DFT results

| Crystal | Symmetry | System | Functional | Remark | Result | lab value |
|---|---|---|---|---|---|---|
| Bi2O2Se | I4/mmm | (101) surface, 7.4 Å film | revPBE+D3(BJ) | - | VBM depth below vacuum 4.4 eV | Bi2O2Se (I4/mmm): ionisation energy = 5.1 eV (n-type, valence band level) |
| rutile SnO2 | P42/mnm | - | HSE06@PBE | - | theoretical band gap Eg 2.8 eV | band gap = 3.6 eV (0 K) |
| MgGeO3 (magnesium metagermanate) | #155 | neutral germanium vacancy defect, 40-atom host supercell, chemical potentials taken from the elemental phases | r2SCAN meta-GGA | doubtful: it includes the strain energy of another functional's geometry | E_form 10.8 eV | - |
| Ga6TeSe3S2 | #8 | two-dimensional structure, 3 monolayers | PBE+D3(BJ) | doubtful | E_vac − E_CBM 4.6 eV | - |
| ZrSiTe (zirconium silicon telluride) | #129 | selenium replacing tellurium, substituted fraction x = 1/16 | RPBE | doubtful: it includes the strain energy of another functional's geometry | ΔE_sub -0.6 eV | - |
| InBr (indium monobromide) | #63 | two-dimensional structure, 2 monolayers | rev-vdW-DF2 | - | average nearest-neighbor distance ⟨dNN⟩ 3.026 Å; out-of-plane distance between the outermost atoms 9.715 Å; mean spacing of neighbouring layers 6.171 Å | - |
| Pd-Ni compound PdNi5 | #10 | (001) slab, 18.3 Å thick film | DFT (PBEsol) | - | vacuum work function 5.2 eV | - |
| MgZnO2 | Pmn21 | Al substituting for Zn, 1 in 8 | PBE+D3(BJ) | - | theoretical largest gap near EF 1.793 eV; theoretical E_gap (HOMO-LUMO) 0.000 eV | Mg0.5Zn0.5O (alloy): band gap = 4.5 eV (film, metastable solid solution) |
| indium gallium aluminum arsenide (InGa2Al2As5) | #8 | - | DFT-LDA | - | CBM effective mass 0.05 m_0 | - |
| kesterite copper zinc tin sulfide | - | lithium replacing zinc, substituted fraction x = 1/4 | DFT (PBEsol) | - | ΔE_sub -0.5 eV | - |
| CuAlSiSe4 | #82 | neutral antisite selenium on the silicon sublattice, 35-atom host supercell, chemical potentials taken from the elemental phases | DFT (PBEsol) | doubtful: it includes the strain energy of another functional's geometry | E_form 2.4 eV | - |
| Pb5S4Te | #166 | - | DFT (PBE) | - | theoretical Eg (direct) 0.562 eV | - |
| TiSi (titanium monosilicide) | #65 | (010) slab, 8.4 Å thick film | vdW-DF-cx | doubtful: it includes the strain energy of another functional's geometry | surface energy 1.5 J/m² | - |
| HfO2 (hafnium dioxide) | - | (100) thin film, approximately 12 Å thick, with Se on the outermost O sites | DFT-LDA | - | E_vac − E_CBM 5.2 eV | - |
| Cd5STe4 | Cm | - | r2SCAN meta-GGA | - | average volume per atom 33 Å3/atom | - |
| GeSi9 | #8 | neutral antisite germanium on the silicon sublattice (site 2 of 9), simulation box of 30 atoms | SCAN | - | theoretical largest gap near EF 0.752 eV; theoretical E_gap (HOMO-LUMO) 0.752 eV | - |
| Si2CGe | R3m | N substituting for C (site 2 of 2), 1 in 8 | DFT-LDA | - | DOS within ~0.4 eV of EF 0.216 states/eV per atom | - |
| Hf2Nb2C2PN | #139 | fluorine replacing nitrogen, substituted fraction x = 1/4 | DFT (PBEsol) | - | DOS within ~0.4 eV of EF 0.425 states/eV per atom | - |
| TiSiC2 | P3m1 | - | DFT (PBEsol) | - | a-axis lattice constant 3.241 Å; c 5.057 Å; mass per unit volume 3.609 g/cm³; average nearest-neighbor distance ⟨dNN⟩ 1.913 Å; minimum interatomic distance 1.881 Å | - |
| Al2PAs | #8 | cadmium replacing aluminum (next to 1 As and 3 P), -3.6% (11-20) biaxial strain ({110} of the parent cubic lattice), 1 out of 18 replaced | PET-OMat-S (machine-learned potential) | - | ΔE_sub 1.5 eV | - |
| hafnium niobium vanadium nitride (Hf6NbVN8) | #10 | - | r2SCAN meta-GGA | doubtful | excess enthalpy over a mechanical mixture of R-3m Hf3VN4 and R-3m Hf3NbN4 -22.93 meV atom⁻¹ | - |
| hafnium molybdenum nitride (HfMoN2) | #187 | (11-20) slab, 5.9 Å thick film | DFT (PBEsol) | - | surface energy 2.5 J/m² | - |
| ruthenium nickel germanide (RuNiGe2) | #4 | - | SevenNet-l3i5 (machine-learned potential) | - | formation enthalpy -0.3 eV per atom | - |
| SnSiO4 | #65 | - | HSE06@PBE | - | theoretical Eg (direct) 3.681 eV | - |